Computed values

Formula	Space group	Method	Result
BiIn3Te2	I4/mmm, No. 139	r2SCAN+rVV10	average Bader charge of Bi -0.34 e; average Bader charge of In 0.58 e; average Bader charge of Te -0.70 e
Tl12PoS5	C2/m	r2SCAN+rVV10	centre of gravity of the occupied S 3p states with respect to the Fermi energy -3.06 eV
Cs3Bi2NpS6	C2/m	DFT-HSE06	calculated smallest valence-to-conduction band separation at the same k-point 2.06 eV
BaPd3Au9	C2/m	DFT-r2SCAN	nearest-neighbour Au–Au distance 2.71 angstrom; nearest-neighbour bond length d(Pd–Au) 2.71 angstrom; nearest-neighbour bond length d(Ba–Au) 3.27 angstrom